[r2SCAN] fluorine diffusion along the Σ11 (113)[1-10] symmetric tilt grain boundary in face-centered cubic rhodium (remark: this method missed its lab check): migration barrier of the pair of substitutional F and a vacancy on Rh sites (along [1-10]) = 1.41 eV, migration barrier of the pair of substitutional F and a vacancy on Rh sites (along [33-2]) = 1.95 eV, migration barrier of the interstitial F (along [1-10]) = 0.31 eV, migration barrier of the interstitial F (along [33-2]) = 0.93 eV